First-principles data

Crystal  Case  Theory  Remark  Bader atomic charge q(N) in the electronic ground state [e]  QTAIM charge of N in the presence of the core hole, including the hole's charge [e]  Difference between the highest and lowest initial-state N 1s shifts of like atoms [eV]
(0001) face of beta-Si3N4 bearing 6.0 NH2 and 6.0 NH species per square nanometre  surface N atom (bonded to 2 H and Si, and to Hf of the adsorbate; donating an H bond to N; 0.1 Å above the adsorbate-free surface's top heavy atom; one of 2 alike) beside the adsorbed product of the step N-H* + N-HfCl3* → (N)2HfCl2* + HCl (earlier: HfCl4 binds at N-H and loses Cl as HCl), adsorbed at a surface density of 0.67 × 10¹⁴ per cm²  r2SCAN on r2SCAN+rVV10 geometries  the product may have lower forms  -1.63  -1.46  0.11